First-principles data

LAK on r²SCAN geometries predicts that an O atom (bonded to 1 In and 2 Ga; 2.91 Å from the defect) at interstitial H (charge -1; as H on metal; nearest metals Zn at 1.6 Å, Zn at 1.8 Å, Ga at 2.8 Å, Ga at 3.0 Å and In at 3.1 Å) in amorphous InGaZnO4 cooled from the melt at 3 K/ps (remark: such values missed their lab check; a learned potential made the glass; usually not the lowest form at this charge) has a ¹⁷O quadrupole coupling constant (C_Q) of 3.73 MHz.